Sr₂Pt₃InGe₄ (space group P-4m2) by r2SCAN+SOC -> mean density of states in a window of roughly ±0.4 eV centred on E_F 0.387 states/eV per atom
Zr₃CrSe₆ (space group R-3), substitutional Hf on the Zr site (site 2 of 2), 1 in 9 by r2SCAN -> mean density of states in a window of roughly ±0.4 eV centred on E_F 0.430 states/eV per atom, spin polarisation near the Fermi level 7.26 %, total magnetic moment per cell 12.65 Bohr magnetons, highest spin magnetic moment among all atomic sites 3.766 Bohr magnetons
Mg₆VFeO₈ (space group P4/mmm) by r2SCAN (remark: doubtful: the run may have ended in a false, metastable or unconverged electronic or spin state) -> mean density of states in a window of roughly ±0.4 eV centred on E_F 0.231 states/eV per atom, spin polarisation near the Fermi level -17.69 %, highest spin magnetic moment among all atomic sites 3.449 Bohr magnetons
NpIrSn (space group P-62m) by HISS -> mean density of states in a window of roughly ±0.4 eV centred on E_F 0.228 states/eV per atom, spin polarisation near the Fermi level 36.34 %, highest spin magnetic moment among all atomic sites 3.053 Bohr magnetons
PdNiGe (space group P4/nmm), substitutional As on the Ge site, 1 in 8 by vdW-DF3-opt1 -> mean density of states in a window of roughly ±0.4 eV centred on E_F 0.316 states/eV per atom
Cr₅MnSi₂ (space group P-4m2), neutral Mn vacancy defect, 32-atom cell by vdW-DF3-opt2 -> mean density of states in a window of roughly ±0.4 eV centred on E_F 0.768 states/eV per atom
Zr₂Pd₂Ag₂InAl (space group P-4m2), neutral antisite In on the Pd sublattice, 32-atom cell by HSE06 -> mean density of states in a window of roughly ±0.4 eV centred on E_F 0.251 states/eV per atom
Hf₄S₃Se₄Te (space group P3m1) by r2SCAN+SOC -> mean density of states in a window of roughly ±0.4 eV centred on E_F 0.185 states/eV per atom